First-principles data

formula; space group; functional; result
barium gallium germanide (Ba₃Ga₄Ge₂); C2/m, no. 12; r²SCAN; "unscreened Drude ħω_p 2.40 eV; lowest of the three principal unscreened plasma energies 1.80 eV; energy of the lowest-lying plasmon 11.12 eV; solar absorptance α_s (opaque) 58 %; visible light transmission (VLT) through a 10 nm film 31 %; spectral width of the hyperbolic regime 0.00 eV"
intermetallic Ti₃Rh₄Cu; R3̄m, no. 166; r²SCAN; "unscreened Drude ħω_p 3.10 eV; lowest of the three principal unscreened plasma energies 2.73 eV; energy of the lowest-lying plasmon 10.99 eV; solar absorptance α_s (opaque) 45 %; visible light transmission (VLT) through a 10 nm film 17 %; spectral width of the hyperbolic regime 0.00 eV"
intermetallic Cu₁₀GaAl₆; P3̄1m, no. 162; r²SCAN; "unscreened Drude ħω_p 6.29 eV; energy of the lowest-lying plasmon 15.74 eV; localised surface plasmon Q factor (−ε_1/ε_2) for 633 nm light 0.21; solar absorptance α_s (opaque) 30 %; visible light transmission (VLT) through a 10 nm film 17 %; spectral width of the hyperbolic regime 0.00 eV"
intermetallic Li₂Au₄AlSn; R3̄m, no. 166; r²SCAN; "unscreened Drude ħω_p 7.23 eV; lowest of the three principal unscreened plasma energies 7.11 eV; energy of the lowest-lying plasmon 11.33 eV; localised surface plasmon Q factor (−ε_1/ε_2) for 633 nm light 0.54; solar absorptance α_s (opaque) 24 %; visible light transmission (VLT) through a 10 nm film 18 %"
As₂BiP₃Y₆; C2/m, no. 12; r²SCAN; "unscreened Drude ħω_p 1.85 eV; lowest of the three principal unscreened plasma energies 1.79 eV; energy of the lowest-lying plasmon 16.07 eV; solar absorptance α_s (opaque) 63 %; visible light transmission (VLT) through a 10 nm film 41 %; spectral width of the hyperbolic regime 0.00 eV"
AlAu₂InPd₂Ti₂; P4̄m2, no. 115; r²SCAN; "unscreened Drude ħω_p 3.80 eV; lowest of the three principal unscreened plasma energies 3.33 eV; energy of the lowest-lying plasmon 12.52 eV; solar absorptance α_s (opaque) 48 %; visible light transmission (VLT) through a 10 nm film 31 %; spectral width of the hyperbolic regime 0.00 eV"
titanium platinum silicide (Ti₂PtSi₂); C2/m, no. 12; r²SCAN; "unscreened Drude ħω_p 2.50 eV; lowest of the three principal unscreened plasma energies 2.31 eV; energy of the lowest-lying plasmon 19.12 eV; solar absorptance α_s (opaque) 45 %; visible light transmission (VLT) through a 10 nm film 24 %; spectral width of the hyperbolic regime 0.00 eV"
D024 Pd₃Zr; P6₃/mmc, no. 194; r²SCAN; "unscreened Drude ħω_p 2.93 eV; lowest of the three principal unscreened plasma energies 2.78 eV; energy of the lowest-lying plasmon 9.67 eV; solar absorptance α_s (opaque) 45 %; visible light transmission (VLT) through a 10 nm film 9 %; spectral width of the hyperbolic regime 0.00 eV"
WFeRuIr; Pmmm; r²SCAN; "unscreened Drude ħω_p 4.15 eV; lowest of the three principal unscreened plasma energies 3.78 eV; solar absorptance α_s (opaque) 34 %; visible light transmission (VLT) through a 10 nm film 10 %; spectral width of the hyperbolic regime 0.00 eV; mean interband ε″ (800–2500 nm) 62"
Y5Cu4Zn; P4/mmm; r²SCAN; "unscreened Drude ħω_p 4.55 eV; lowest of the three principal unscreened plasma energies 4.18 eV; energy of the lowest-lying plasmon 12.14 eV; localised surface plasmon Q factor (−ε_1/ε_2) for 633 nm light 0.22; solar absorptance α_s (opaque) 41 %; visible light transmission (VLT) through a 10 nm film 44 %"
Y2AuGa; P4/mmm; r²SCAN; "unscreened Drude ħω_p 4.42 eV; energy of the lowest-lying plasmon 12.61 eV; localised surface plasmon Q factor (−ε_1/ε_2) for 633 nm light 0.27; solar absorptance α_s (opaque) 42 %; visible light transmission (VLT) through a 10 nm film 26 %; spectral width of the hyperbolic regime 0.00 eV"
Ca3Mg4Cu2; C2/m; r²SCAN; "unscreened Drude ħω_p 4.38 eV; lowest of the three principal unscreened plasma energies 3.99 eV; energy of the lowest-lying plasmon 10.22 eV; localised surface plasmon Q factor (−ε_1/ε_2) for 633 nm light 1.7; solar absorptance α_s (opaque) 21 %; visible light transmission (VLT) through a 10 nm film 42 %"
intermetallic La₂Ni₂Ga; Cmmm, no. 65; r²SCAN; "unscreened Drude ħω_p 3.95 eV; lowest of the three principal unscreened plasma energies 2.76 eV; energy of the lowest-lying plasmon 12.15 eV; localised surface plasmon Q factor (−ε_1/ε_2) for 633 nm light 0.13; solar absorptance α_s (opaque) 39 %; visible light transmission (VLT) through a 10 nm film 22 %"
lithium silver zinc chloride (LiAg₂ZnCl₆); P1, no. 1; r²SCAN; "unscreened Drude ħω_p 1.63 eV; lowest of the three principal unscreened plasma energies 0.24 eV; energy of the lowest-lying plasmon 18.70 eV; onset of interband transitions 0.43 eV; solar absorptance α_s (opaque) 87 %; visible light transmission (VLT) through a 10 nm film 84 %"
calcium rhodium germanide (Ca₃Rh₃Ge₈); C2/m, no. 12; r²SCAN; "unscreened Drude ħω_p 2.98 eV; lowest of the three principal unscreened plasma energies 2.23 eV; energy of the lowest-lying plasmon 15.82 eV; localised surface plasmon Q factor (−ε_1/ε_2) for 633 nm light 0.04; solar absorptance α_s (opaque) 42 %; visible light transmission (VLT) through a 10 nm film 23 %"
Ba5Mg4Au4; I4/m; r²SCAN; "unscreened Drude ħω_p 2.91 eV; lowest of the three principal unscreened plasma energies 2.55 eV; energy of the lowest-lying plasmon 7.87 eV; localised surface plasmon Q factor (−ε_1/ε_2) for 633 nm light 0.75; solar absorptance α_s (opaque) 35 %; visible light transmission (VLT) through a 10 nm film 37 %"
intermetallic V₂W₃Mo₂; C2/m, no. 12; r²SCAN; "unscreened Drude ħω_p 6.50 eV; lowest of the three principal unscreened plasma energies 6.22 eV; energy of the lowest-lying plasmon 10.88 eV; localised surface plasmon Q factor (−ε_1/ε_2) for 633 nm light 0.02; solar absorptance α_s (opaque) 36 %; visible light transmission (VLT) through a 10 nm film 17 %"
intermetallic La₂AgSn; P4/mmm, no. 123; r²SCAN; "unscreened Drude ħω_p 3.12 eV; lowest of the three principal unscreened plasma energies 2.89 eV; energy of the lowest-lying plasmon 11.40 eV; localised surface plasmon Q factor (−ε_1/ε_2) for 633 nm light 0.13; solar absorptance α_s (opaque) 46 %; visible light transmission (VLT) through a 10 nm film 32 %"
Ge₂InTe₃Y₆; C2/m, no. 12; r2SCAN+rVV10; "unscreened Drude ħω_p 2.02 eV; lowest of the three principal unscreened plasma energies 1.55 eV; energy of the lowest-lying plasmon 14.77 eV; solar absorptance α_s (opaque) 60 %; visible light transmission (VLT) through a 10 nm film 44 %; spectral width of the hyperbolic regime 0.00 eV"
Pd2AuZn9; P4/mmm; r²SCAN; "unscreened Drude ħω_p 8.35 eV; lowest of the three principal unscreened plasma energies 8.04 eV; energy of the lowest-lying plasmon 13.18 eV; localised surface plasmon Q factor (−ε_1/ε_2) for 633 nm light 1.0; solar absorptance α_s (opaque) 21 %; visible light transmission (VLT) through a 10 nm film 27 %"
intermetallic MgPd₂Au; Fm3̄m, no. 225; r²SCAN; "unscreened Drude ħω_p 5.43 eV; localised surface plasmon Q factor (−ε_1/ε_2) for 633 nm light 0.59; solar absorptance α_s (opaque) 36 %; visible light transmission (VLT) through a 10 nm film 32 %; mean interband ε″ (800–2500 nm) 33"
La₆N₅S; C2/m, no. 12; r²SCAN; "unscreened Drude ħω_p 2.97 eV; lowest of the three principal unscreened plasma energies 2.88 eV; energy of the lowest-lying plasmon 1.14 eV; width of the transparent region above the plasmon frequency 0.56 eV; solar absorptance α_s (opaque) 71 %; visible light transmission (VLT) through a 10 nm film 67 %"
Sc4Co3Ni; P4/mmm; r²SCAN; "unscreened Drude ħω_p 4.70 eV; lowest of the three principal unscreened plasma energies 4.63 eV; energy of the lowest-lying plasmon 13.77 eV; solar absorptance α_s (opaque) 49 %; visible light transmission (VLT) through a 10 nm film 30 %; spectral width of the hyperbolic regime 0.00 eV"
intermetallic Ag₂ZrAl; Fm3̄m, no. 225; r²SCAN; "unscreened Drude ħω_p 5.04 eV; energy of the lowest-lying plasmon 12.91 eV; onset of interband transitions 0.45 eV; solar absorptance α_s (opaque) 50 %; visible light transmission (VLT) through a 10 nm film 35 %; mean interband ε″ (800–2500 nm) 12"